crystal; symmetry; system; functional; remark; substitution energy [eV]
TiZrGe₂Si₂; C2; As replacing Si (As_Si) (14-fold site), site fraction 1/12; r2SCAN; -; -0.45
L12 PtFe₃; Pm3̄m; Pb replacing Pt (Pb_Pt), site fraction 1/8; PBEsol; doubtful; 1.88
GeSi₄; Cm; Al replacing Si (Al_Si) (site 6 of 8), site fraction 1/24; LDA; doubtful: it includes the strain energy of another functional's geometry; 0.74
ZnHgC₂O₆; R3̄; Bi replacing Hg (Bi_Hg), site fraction 1/4; SevenNet-0 (machine-learned potential); -; -2.18